DFT results

Q: What does r²SCAN+rVV10 give for a Pt3Si(110)/hexagonal MoTe2(0001) junction (remark: this method failed a lab check: work of separation)?
A: The work of separation W_sep is 1.05 J m-2.

Task: estimate the r²SCAN+rVV10 result for Al3Sc(111) on CaF2(110) (fluorite structure) (remark: this method failed a lab check: a work of adhesion's change between two substrates).
Answer: work of separation W_sep 0.57 J m-2, interfacial work of adhesion (bounded above by 2γ of the metal) 0.57 J m-2 and Young–Dupré contact angle 128 °

Q: What does r²SCAN+rVV10 give for a KNiF3(100)/orthorhombic perovskite BaTiO3(100) junction?
A: The work of separation W_sep is 2.26 J m-2, the shortest nearest-neighbor distance across the interface is 1.97 Å and the interfacial dipole is 2.09 eV.

Q: What does r²SCAN+rVV10 give for FeTe in bilayer form (remark: this method failed a lab check: work of separation)?
A: The ideal work of separation is 0.348 J m-2.

Q: What does r²SCAN+rVV10 give for an OsP2(010)/MoSe2(0001) junction?
A: The work of separation W_sep is 0.42 J m-2, the shortest nearest-neighbor distance across the interface is 3.22 Å and the interfacial dipole is 0.12 eV.

Q: What does r²SCAN+rVV10 give for the Pt3Sn(111)–B-type pentoxide-structured Ta2O5(100) interface (remark: this method failed a lab check: a work of adhesion's change between two substrates)?
A: The work of separation W_sep is 1.00 J m-2, the interfacial work of adhesion (bounded above by 2γ of the metal) is 1.00 J m-2 and the Young–Dupré contact angle is 114 °.

Task: estimate the r²SCAN+rVV10 result for P-3m1 CaCd2P2(0001) on I-42d AgGaTe2(110).
Answer: work of separation W_sep 0.44 J m-2, shortest nearest-neighbor distance across the interface 2.39 Å and interfacial dipole -1.08 eV

Task: estimate the r²SCAN+rVV10 result for a MnPt(001)/AgCuS(010) junction (remark: this method failed a lab check: work of separation).
Answer: work of separation W_sep 2.24 J m-2

Q: What does r²SCAN+rVV10 give for the Au(111)–δ-MoN-structured MoN(10−10) interface?
A: The work of separation W_sep is 1.74 J m-2, the interfacial work of adhesion (bounded above by 2γ of the metal) is 1.74 J m-2, the Young–Dupré contact angle is 65 ° and the interfacial spacing d is 1.99 Å.

Q: What does r²SCAN+rVV10 give for an YAg(111)/CuTe(001) junction?
A: The work of separation W_sep is 2.36 J m-2, the shortest nearest-neighbor distance across the interface is 2.93 Å and the work function difference (YAg minus CuTe) is -2.02 eV.

Q: What does r²SCAN+rVV10 give for a cubic GeTe(110)/Ba2NF(10-14) junction?
A: The work of separation W_sep is 1.20 J m-2, the shortest nearest-neighbor distance across the interface is 1.87 Å and the interfacial dipole is 2.89 eV.

Task: estimate the r²SCAN+rVV10 result for an InOF(100)/MgSiAs2(110) junction.
Answer: work of separation W_sep 2.18 J m-2, shortest nearest-neighbor distance across the interface 1.68 Å and interfacial dipole 0.77 eV

Task: estimate the r²SCAN+rVV10 result for the Ag(111)–Ga2O3(01−12) (corundum type) interface (remark: this method failed a lab check: a work of adhesion's change between two substrates).
Answer: work of separation W_sep 1.06 J m-2, interfacial work of adhesion (bounded above by 2γ of the metal) 1.06 J m-2 and Young–Dupré contact angle 98 °

Task: estimate the r²SCAN+rVV10 result for an InSb(110)/AgInTe2(110) junction.
Answer: ideal work of separation 0.92 J m-2, distance between the closest film and substrate atoms 2.69 Å and interfacial dipole -0.26 eV

Q: What does r²SCAN+rVV10 give for a TiSi2(010) (Fddd)/Ag2SO4(111) junction (remark: this method failed a lab check: work of separation)?
A: The work of separation W_sep is 1.52 J m-2.

Q: What does r²SCAN+rVV10 give for a Cr2AlC(0001)/Cr3C(001) junction?
A: The work of separation W_sep is 5.94 J m-2, the shortest nearest-neighbor distance across the interface is 2.21 Å and the work function difference (Cr2AlC minus Cr3C) is 0.32 eV.

Task: estimate the r²SCAN+rVV10 result for a LaTe(100)/AlN(10-10) junction (remark: this method failed a lab check: work of separation).
Answer: work of separation W_sep 1.17 J m-2

Task: estimate the r²SCAN+rVV10 result for the Pd(111)–B-type pentoxide-structured Ta2O5(100) interface (remark: this method failed a lab check: a work of adhesion's change between two substrates).
Answer: work of separation W_sep 1.03 J m-2, interfacial work of adhesion (bounded above by 2γ of the metal) 1.03 J m-2 and Young–Dupré contact angle 117 °

Q: What does r²SCAN+rVV10 give for a GaAs(110)/ZnSnAs2(110) junction?
A: The ideal work of separation is 1.61 J m-2, the distance between the closest film and substrate atoms is 2.44 Å and the interfacial dipole is 0.02 eV.

Q: What does r²SCAN+rVV10 give for a Ti5Se4(110)/ScTaO4(010) junction (remark: this method failed a lab check: work of separation)?
A: The work of separation W_sep is 0.98 J m-2.

Q: What does r²SCAN+rVV10 give for a Ga2Se3(010)/PbSe(110) junction?
A: The work of separation W_sep is 0.63 J m-2, the shortest nearest-neighbor distance across the interface is 2.42 Å and the interfacial dipole is 0.92 eV.

Task: estimate the r²SCAN+rVV10 result for Ag(111) on TiAl-ended Ti3AlC(111) (antiperovskite structure).
Answer: work of separation W_sep 2.96 J m-2, interfacial work of adhesion (bounded above by 2γ of the metal) 2.48 J m-2, Young–Dupré contact angle 0 ° and interfacial spacing d 2.40 Å

Q: What does r²SCAN+rVV10 give for InTeBr in bilayer form?
A: The ideal work of separation is 0.205 J m-2, the interlayer shear stiffness is 11.9 GPa/nm and the z_min(upper-layer nuclei) − z_max(lower-layer nuclei) is 2.427 Å.

Task: estimate the r²SCAN+rVV10 result for a ZrGeTe4(010)/ilmenite-type CaSnO3(10-14) junction.
Answer: work of separation W_sep 0.35 J m-2, shortest nearest-neighbor distance across the interface 2.44 Å and interfacial dipole -0.06 eV